crystal; space group; case; theory; remark; result
RhCo4; P-6m2, hexagonal; -; r2SCAN; -; "density of states within about 0.4 eV of the Fermi energy 0.839 states/eV per atom; spin polarisation of the electronic states near the Fermi level -58.14 %; highest spin magnetic moment among all atomic sites 2.050 μB"
HfTaVSi6; P2, monoclinic; Nb_Ta, 1 in 4; r2SCAN+SOC; -; substitution energy -0.21 eV
BaCuSi(11-20) surface; P-6m2, hexagonal; 6.2 Å film; LDA; doubtful: it includes the strain energy of another functional's geometry; specific surface energy 0.88 J/m^2
TaNbMoP3; Cm, monoclinic; -; HSE06; doubtful: it includes the strain energy of another functional's geometry; ΔE_f -0.98 eV/atom
Zr3FeCu; C2/m, monoclinic; -; EAM (force field); "doubtful: it relaxed to a cell whose proportions differ from the given one's by over 8%; without LO-TO splitting"; highest-frequency Γ mode without LO–TO splitting 304 1/cm
Bi2Sb2S2TeSe3; Cm, monoclinic; -; rev-vdW-DF2; -; BiSbSTe2–BiSbSSe2 mixing energy (Cm endmembers as reference) 19.27 meV atom⁻¹
Ni2B(010) surface; Pnma, orthorhombic; 9.6 Å film; HSE06; -; work function 4.83 eV
BaRh2In; R-3m, rhombohedral; -; LDA; -; cell volume per atom 24.4 Å3/atom